hybrid DFT (HSE06) run on SnGe3Te4 (space group Pm-3m) (remark: doubtful: it includes the strain energy of another functional's geometry) finished: energy of mixing from SnTe and GeTe in the Fm-3m structure = 31.97 meV/atom